Computed values

compound; symmetry; case; method; remark; highest zone-center phonon frequency [cm⁻¹]
Zr₃S₂Se₄; P3̄m1, #164; under biaxial strain of +2% in the (0001) plane; rVV10+SOC; without LO-TO splitting; 291
In₂Cu; I4/mcm, #140; lattice fixed to that of AuIn₂; HSE06; without LO-TO splitting; 123
Ni₂PdPtSi₂; P3m1, #156; -; PET-OMat-S (machine-learned potential); without LO-TO splitting; 361
MgK₂GeSe₄; I4̄2m, #121; -; r2SCAN; without LO-TO splitting; 313
PtZrS₃Te; P3m1, #156; under biaxial strain of -0.5% in the (0001) plane; r²SCAN+D3(BJ); without LO-TO splitting; 334
V2Mo2SSe7; P3m1; -; r²SCAN+rVV10; without LO-TO splitting; 429
Pd₂Cl₅F₃; Cm, #8; -; CHGNet 0.3.0 (machine-learned potential); without LO-TO splitting; 509
Cu₅AuPt₂; I4/mmm, #139; -; PET-OMAD-S (machine-learned potential); without LO-TO splitting; 240